Computed values

InBNSb in P3m1, No. 156 / rev-vdW-DF2 / ΔH_f 0.5 eV per atom
ScGa3O6 in R3, No. 146 / GGA-PBE / hole effective mass (harmonic mean over directions) 2.027 m0
NiSbTe4 in P2/m, No. 10, under biaxial strain of +1.6% in the (010) plane / GGA-PBEsol / average DOS within approximately ±0.2 eV of the Fermi level 0.595 states/eV per atom
HfZrVN3 in Imm2, No. 44 / GGA-PBEsol / distance from N to its farthest first-shell neighbor 2.277 Å
RuFeCTe, two-dimensional crystal / GGA-PBE / electron work function 4.1 eV
ordered Mg0.5Zn0.5O in P-4m2, No. 115, P = 5 GPa / PET-OMAD-S (machine-learned potential) / volume 11 Å3/atom
AuGaNI in R3m / PET-OMAD-S (machine-learned potential) / ΔH_f 0.2 eV per atom
CaTiO3 (calcium titanate) in Pm-3m, No. 221, in the SrTiO3 lattice / PET-OMat-S+D3(BJ) (machine-learned potential) (remark: without LO-TO splitting) / highest optical phonon frequency at Γ 533 cm^-1